[revPBE0] ordered Ge1.5Si1.5N4 (C2), on the lattice of Sn3Si3N8: computed smallest direct gap = 3.671 eV
[TM] SnGe3SSe3 (I4mm) (remark: doubtful: it includes the strain energy of another functional's geometry): E_f = -0.23 eV per atom
[rVV10] C2N2S3 (Pnma), on the lattice of C2N2Se3: computed smallest direct gap = 2.401 eV
[RPA@r²SCAN] AlB4As5 (Imm2): E_f = -0.13 eV per atom
[GGA-PBEsol] FeCr3 (Cmcm), -2.4% biaxial strain in the (001) plane, other dimensions held: net magnetization = 0.39 Bohr magnetons per atom
[r²SCAN] MnNbTa (Imma), no spin: electronic DOS in a window of about ±0.4 eV centered on the Fermi energy = 0.904 states/eV per atom
[GGA-PBEsol] Os2NpSi2 (I4/mmm): V/N = 16.2 Å³ per atom
[HSE06+D3(BJ)] ordered W0.25Mo0.75Se2 (P-6m2): computed band gap Eg = 1.36 eV
[HSE] ZrIrCo4 (F-43m), +0.5% uniaxial strain along [001]: electronic DOS in a window of about ±0.2 eV centered on the Fermi energy = 0.442 states/eV per atom, spin polarization near the Fermi level = -8.14 %, largest local spin magnetic moment μ_spin = 2.156 Bohr magnetons
[Hartree-Fock] LuNaO2 (I4_1/amd): computed smallest direct gap = 14.27 eV
[rMGGAC] wurtzite zinc telluride (P6_3mc): hole eff. mass (directional harmonic avg.) = 0.323 mₑ; vs measured: ZnTe (F-43m): hole mass = 0.65 m_e (298 K)
[OFR2] InTl5Au6Ba2 (Pm) (remark: doubtful: it includes the strain energy of another functional's geometry): E_f = -0.39 eV per atom
[r²SCAN+rVV10] VMo2Te6 (C2/m): electronic DOS in a window of about ±0.2 eV centered on the Fermi energy = 0.412 states/eV per atom, spin polarization near the Fermi level = 28.83 %, largest local spin magnetic moment μ_spin = 1.938 Bohr magnetons
[vdW-DF-cx] Zn3Hg2PbSe6 (Pmm2): hole eff. mass (directional harmonic avg.) = 0.941 mₑ
[r²SCAN] Pt2MnZr (I-4m2), spins up-up-down: electronic DOS in a window of about ±0.4 eV centered on the Fermi energy = 0.449 states/eV per atom, spin polarization near the Fermi level = -6.53 %, largest local spin magnetic moment μ_spin = 4.022 Bohr magnetons, relative total energy (ferromagnetic start = 0) = 79.21 meV per Mn atom
[M11] YClAt2 (R3m), on the lattice of LaClAt2: computed band gap Eg = 7.24 eV